Simulation summary

compound; symmetry; system; experiment; theory; remark; result
coesite (SiO2); -; (010) in-plane biaxial strain of -0.5%; unstrained SiO2 (phase not stated): band gap = 9.0 eV (indirect); HSE06 hybrid DFT; -; theoretical bandgap energy 7.69 eV
copper mercury gallium selenide CuHg2GaSe4; I-4; -; -; PET-OMat-S (machine-learned potential); without LO-TO splitting; highest Γ-point phonon frequency 222 cm-1
HfZrPd2Cu2Al2; P-4m2; -; -; PET-OMAD-S (machine-learned potential); -; formation energy from the elements -0.60 eV/atom
Ag2CdSe4; I41/a; at 8 GPa; -; r2SCAN meta-GGA; without LO-TO splitting; highest Γ-point phonon frequency 245 cm-1